First-principles data

At the rev-vdW-DF2//r2SCAN+rVV10 level, a full inhibitor layer of acetone (bound by acetone → C3H5O* + ½ H2) on Cu (111), bare (1.48 nm² surface unit cell, packing density 4.7 molecules/nm²) (remark: r2SCAN+rVV10 missed its lab check on layers' densities and losses; the full layer is unfavourable at 200 °C and 100 Pa) shows a mean per-molecule reaction energy (ΔE) of 0.10 eV and a re-adsorption reaction energy of the least strongly bound molecule of 0.13 eV.
According to r2SCAN on r2SCAN+rVV10 geometries, the reaction P-O + HCl → P-Cl + H-O of one molecule with one P-O bond in P-doped silica glass (PSG, atomic P/Si = 1/8, Si₃₂P₄O₇₄ supercell) (at a single typical bond 1.56 Å long, where the attacked phosphorus has 4 P–O bonds and the leaving oxygen has 1 O–P and 1 O–Si bonds 144° apart) (remark: barely checked against measurements; the glass is a bond-switching model; other bonds change too; probably about 0.2 eV too low, to judge by coupled cluster on molecules; the highest of 2 saddles; a higher saddle may lie on the way) has an energy of the transition state with respect to the separated reactants (free molecule and glass) of 2.54 eV and an ETS − E(lowest state of the molecule beside the bond) of 2.76 eV.
At the LAK on r2SCAN geometries level, SiGe (F-43m) with C on 6.25% of the Ge sites (1.5×10²¹ cm⁻³) (ordered alloy, periodic array of neutral dopants, at the undoped r2SCAN lattice, no spin-orbit coupling) (remark: the same calculation in HSE06 missed its lab check; other states lie between the host-like edges) shows a calculated change in the gap between the host-like VBM and CBM on doping of -0.018 eV.
According to r²SCAN, an O atom (neighbours Ga at 1.85 Å (which has 3 O), Ga at 1.85 Å (4 O), Zn at 2.02 Å (4 O); 5.17 Å from the defect) at an O vacancy holding one H (charge 0; as H on metal; the missing O was bonded to 2 Ga and 2 Zn; nearest metals Ga at 1.8 Å, Zn at 2.6 Å, Zn at 2.8 Å, Zn at 3.3 Å and Ga at 3.4 Å) in amorphous gallium-zinc oxide (1:2 Ga:Zn) (remark: a learned potential made the glass; this form is never the stable one in HSE06) has an atomic s spin population ρs in the PAW sphere of 0.004 electrons and a spin-up minus spin-down p occupancy of the atom's PAW sphere of 0.058 electrons.
At the r2SCAN+rVV10 level, monoclinic (P21/c) HfO2 (clamped to the polar phase's (011) plane at +1% biaxial strain, in its own lowest orientation) (remark: not checked against measurements) shows a mean static relative permittivity at constant strain of 19.0, a static permittivity normal to the film (at fixed strain, with its long axis in the film's plane and its twofold axis at about 45° to the film's normal) of 20.8, a tr(ε∞)/3 of 4.64, a lowest principal static dielectric constant at constant strain of 14.4, an intermediate principal static dielectric constant at constant strain of 20.7 and a largest principal low-frequency dielectric constant, clamped (fixed strain) of 21.8.
According to LAK + Boltzmann transport with a constant mean free path, In₃Mg in Pm3̄m (r²SCAN geometry) (remark: the same calculation in r2SCAN missed its lab check; the mean Hall coefficient's sign depends on the scattering that is assumed) has an ordinary Hall effect (OHE) coefficient at 295 K (weak field, negative for electrons) of 0.466 ×10⁻¹⁰ m³/C.
According to HSE06, a-Ga₂O₃ with interstitial H (simulation cell of 180 atoms, sample ID 8, Fermi level at the conduction band bottom, energies vs. ½H₂) (remark: a learned potential made the glass; the activation energy is too high, to judge by measurements) has an E_f + Em (lowest formation energy, long-range migration barrier), q = +1 of 1.28 eV.
According to r2SCAN+rVV10, one Na atom on substrate-free graphene with a complex of one C vacancy and 3 N substitutionals on its rim sites (as adsorbed) has an electrons lost by Na according to Bader charge analysis of 0.90 e, a Hirshfeld spin moment of Na of 0.00 μB, a net spin moment of 0 μB and a shortest sodium–nitrogen distance of 2.24 Å.
At the ωB97M-V//ωB97X-D3(BJ) level, the gas-phase dissociative ionization e⁻ + HfCl(NH2) → HfCl + NH2⁺ + 2 e⁻ (remark: not checked against measurements; the spin-orbit correction may lower a closed shell slightly too much) shows a thermochemical onset at 0 K of 15.65 eV.
At the ωB97X-D3(BJ) level, the transition state of the gas-phase reaction RuCp2 + Si(OH)3(Si(OH)3) → Ru(Si(OH)3)Cp + Si(OH)3(cyclo[CHCHCHCHCH]) (singlet path, step 1 of 2; second reactant: a molecular model of an oxygen vacancy, which is an Si-Si bond; surface modeled: silica) shows a scissile Ru–C bond distance of 2.16 Å, a Ru-C Mayer bond order (bond broken by the reaction) of 1.80, a Si–Si distance (breaking bond) of 2.48 Å, a bond order (Mayer) of the cleaving Si–Si bond of 0.64, a r_Ru–Si (bond formed during the reaction) of 2.78 Å and a ruthenium-silicon bond order from Mayer analysis for the bond that the reaction forms of 0.37.
According to r²SCAN, F at an interstitial site in amorphous In-Ga-Zn oxide (In:Ga:Zn = 2:3:1 at. ratio) (fluoride-type F with three In nearest neighbors (2.08, 2.14, 2.63 Å), defect in the -1 state) (remark: a learned potential made the glass) has a highest harmonic LVM wavenumber of the defect in a rigid host of 450 cm-1 and a net Bader charge of that fluorine atom of -0.79 e.
At the r2SCAN+rVV10//rev-vdW-DF2 level, SiCH₃* → CH₃* + Si* on Co(0001) (remark: not checked against measurements) shows a reaction energy relative to isolated adsorbed species, without coadsorbate interactions of 0.61 eV.
According to PBEsol, Lu/Ta co-substituted Pca2₁ Hf₀.₅Zr₀.₅O₂ (Lu on 6.25% of cation sites, Ta on 6.25% of cation sites) (unstressed, one Hf₁₄Zr₁₄Lu₂Ta₂O₆₄ SQS, uniform polarization inversion, SA-type oxygen displacement across the cation planes, Pbcm structure on the path) (remark: the same calculation in r2SCAN+rVV10 missed its lab check; real films switch at far lower fields) has an Ec,int from the path's maximum slope, forward direction of 16.7 MV/cm and an intrinsic coercive field from the maximum slope of the switching path, backward of 16.7 MV/cm.
According to r2SCAN+rVV10, ZnEt2 adsorbed on bare cubic TaN(100), distorted (coverage 0.65 per nm², intact) (remark: the thin slab distorts; the surface is metastable, as it has a lower form) has a total Bader charge summed over the adsorbate atoms, net of nuclear charge of -0.09 e and an adsorption-induced work function change of -0.30 eV.
At the r2SCAN-D4/SMD//B3LYP-D4 with no outer waters level, the aqueous half-reaction [Sn(OH)2(H2O)4]²⁺ + 2 H⁺ + 2 e⁻ ⇌ [Sn(H2O)5]²⁺ + H2O (remark: the same calculation in ωB97M-V/SMD missed its lab check; the method's mean absolute error on like measurements is 0.26 V) shows a standard-state reduction potential referenced to SHE of 0.42 V.
At the PBEsol level, a single Ru adatom on one layer of pseudomorphic Ni on Ru(0001) (remark: the adatom is metastable, as it's lower once it enters or rearranges the surface; it's partly embedded in the top layer; the added element's arrangement is assumed) shows a shortest distance to an Ni atom at the most stable adsorption site of 2.23 Å, a had at the global-minimum site (zero at the clean surface's outermost atom) of 0.36 Å, a QTAIM (Bader) charge at the minimum-energy site of -0.03 e and a size of the adatom's Hirshfeld spin moment at its lowest-energy binding site of 0.43 μB.
According to LDA, perovskite-phase SrTiO₃ with Ba occupying 3 of the Sr sites in 4 formula units (lowest arrangement found, (001) film at +3% biaxial strain, space group Pmm2) (remark: not checked against measurements; for one orientation of the dopants) has a strain-induced energy change ΔE from the zero-stress state of 63.4 meV per formula unit and a mean in-plane stress (positive for tension) of 5.2 GPa.
At the rev-vdW-DF2 level, an ordered monolayer of the thiol C12H10S (R-SH → RS* + ½ H2, R = biphenyl-4-yl) on bare (111)-oriented gold surface (areal density 3.43 nm⁻², 1-molecule supercell) (remark: this kind of calculation missed its lab check; without the metal adatoms that real thiolates bind; such tilts were far too large; without the herringbone reconstruction) shows an off-normal tilt of the molecular chains of 45 °.
At the LAK on r2SCAN geometries level, ZnO (P63mc) with Sb on 6.25% of the Zn sites (2.6×10²¹ cm⁻³) (periodic array of neutral dopants, at the undoped r2SCAN lattice, site symmetry 1, no spin-orbit coupling) (remark: not checked against measurements; another form is close in energy, and other methods may prefer it) shows a calculated ⟨E⟩ − Ev of the impurity band in the bandgap of 0.25 eV, a calculated bottom of the impurity band in the band gap, measured from the valence band maximum of 0.02 eV, a calculated upper edge of the in-gap impurity band relative to the VBM of 0.43 eV, an occupancy of the in-gap impurity band of 100 %, a degree of localisation on Sb of the impurity band in the gap of 21 % and a proportion of the impurity-induced gap states on the antimony atom's nearest neighbours of 54 %.
At the RPBE//rev-vdW-DF2 level, W(CH3C(CH2)(CH3)N)((CH3)3CN)(N(CH3)2)2 adsorbed on W(110) (remark: the same calculation in rev-vdW-DF2 missed its lab check) shows a ΔE_form (ref. W(s), CH₄(g), NH₃(g), H₂(g)) of 12.07 eV.
At the transition-state theory on ωB97M(2)//PBE0-D3(BJ) level, the gas-phase reaction CrO2Cl2 + HF → CrO2FCl + HCl (remark: not checked against measurements; the barrier from the reactants' complex may be much higher) shows a log10(k′/s⁻¹), with k′ the pseudo-first-order rate constant at 100 Pa co-reactant and 200 °C of -4.1, a log10(k′/s⁻¹), with k′ the pseudo-first-order rate constant at 100 Pa co-reactant and 300 °C of -2.9 and a log10(k′/s⁻¹), with k′ the pseudo-first-order rate constant at 100 Pa co-reactant and 400 °C of -2.1.
According to LAK on r2SCAN geometries, an O atom (bonded to 1 In and 2 Ga; 2.71 Å from the defect) at interstitial H (charge -1; as a hydroxyl; nearest metals Zn at 2.3 Å, Ga at 2.3 Å, In at 2.6 Å, In at 2.8 Å and In at 2.8 Å) in low-density non-crystalline InGaZnO₄ (mass density 4.75 g/cm³) (remark: such values missed their lab check; a learned potential made the glass; it may ionize in a larger cell; metals trap two of the electrons, and in HSE06 such forms are almost never as stable as charge +1; includes a lasting rearrangement of the glass) has an oxygen-17 quadrupolar coupling C_Q of 5.10 MHz.
At the r2SCAN on HSE06 geometries level, a complex of boron on the silicon site and interstitial copper (B_Si–Cuᵢ) in alpha-quartz O₂Si in P3₂21 (charge +1, spin 1/2, about C1 symmetry, nucleus: Cu with 3 O at 1.84 to 2.00 Å and 1 B at 2.53 Å, part of the defect and with the most spin) shows a spin density integrated over the atom's Voronoi cell of 0.679 electrons.
At the r2SCAN+rVV10 level, the reaction BuCCH → C6H10* (in which the surface's Si-N bond parts; BuCCH = 1-hexyne) on amorphous Si₃N₄, surface groups: 4.3 NH₂/nm² + 4.3 NH/nm² (1.16 nm² supercell) (remark: its edge-sharing tetrahedra may be unusually reactive; one patch of a glass that a learned potential made; the slab has a lower form) shows a d(C–Si) of the new bond in the product of 1.85 Å and a d(C–N) of the new bond in the product of 1.37 Å.